| Compound | Symmetry | Case | Functional | Remark | Result |
|---|---|---|---|---|---|
| rock-salt TiC | Fm-3m | Lu substituting for Ti, 1 in 16 | MS-PBEl | doubtful: it includes the strain energy of another functional's geometry | substitution energy 2.18 eV |
| HfZr$_{2}$Se$_{3}$Te$_{3}$ | - | As substituting for Te (site 3 of 3) in a sheet, 1 out of 9 | r2SCAN | - | a-axis lattice constant 3.849 Å; lattice constant b 20.26 Å; thickness between the outermost atoms 3.729 Å; doped-site bond distance d$_{avg}$, averaged over the 3 nearest neighbours 2.625 Å; change in the in-plane area per atom -1.314 % |
| full-Heusler FeCo$_{2}$Ga | - | - | r2SCAN+rVV10 | - | density of states N(E) averaged over approximately E$_{F}$ ± 0.4 eV 0.465 states/eV per atom; spin polarization near the Fermi level -14.36 %; maximum spin magnetic moment on a single atom 2.913 μ_B |
| ordered Cs$_{0.25}$Rb$_{0.75}$F$_{2}$ | Immm | - | PBEsol | - | cell volume per atom 19.0 Å^3/atom |
| Ta$_{6}$Cr$_{5}$Mn | Immm | - | r2SCAN | - | density of states N(E) averaged over approximately E$_{F}$ ± 0.4 eV 0.942 states/eV per atom |
| CaMg$_{5}$P$_{4}$ (11-20) | P-3m1 | 8.4-Å-thick slab | HSE06 | - | specific surface energy 0.94 J/m² |
| Fe2AlSi | Pm-3m | neutral Si vacancy (site 1 of 2), 32-atom cell, from the pure elements | MACE-MPA-0 (machine-learned potential) | - | formation enthalpy 2.35 eV |
| Co$_{4}$Pd$_{4}$PtNi$_{4}$ | I4/m | - | PBEsol | - | computed bandgap energy 0.00 eV |